Task: estimate the MACE-MPA-0 (machine-learned potential) result for MoTiV2O8 (Cm, No. 8).
Answer: bulk modulus K 141 GPa

Task: estimate the MACE-MPA-0 (machine-learned potential) result for BaCdC2O6 (R-3m, No. 166).
Answer: atomic volume 14.4 Å³ per atom

Q: What does r²SCAN give for GaAl2Sb3 (I-4m2, No. 119)?
A: The computed band gap is 1.04 eV.

Task: estimate the MACE-MPA-0 (machine-learned potential) result for Sc3InN4 (C2/m, No. 12).
Answer: atomic volume 11.8 Å³ per atom

Q: What does PBE give for Mg3Zn2O5 (R-3m, No. 166) (uniaxially strained by -1.5% along [0001])?
A: The lattice parameter a is 3.040 Å, the lattice parameter c is 36.54 Å, the volumetric mass density is 4.831 g/cm3, the mean nearest-neighbor separation is 2.129 Å, the shortest Mg–neighbor distance in the first coordination shell is 2.111 Å and the distance from magnesium to the furthest atom in its first coordination sphere is 2.130 Å.

Task: estimate the r²SCAN result for B11 TiAg (P4/nmm).
Answer: minimum optical phonon frequency ω_min at the Γ point (imaginary modes negative) 92.40 cm⁻¹

Task: estimate the PBEsol result for B2 CoFe (Pm-3m).
Answer: total magnetic moment per atom 2.25 μB per atom
As measured, it has a saturation moment per atom of 2.5 μB (ordered CsCl type, 298 K, atomically ordered, approximate value).

Task: estimate the PBE+D3(BJ) result for CdHgAsBr (P3m1, No. 156).
Answer: atomic volume 31.8 Å³ per atom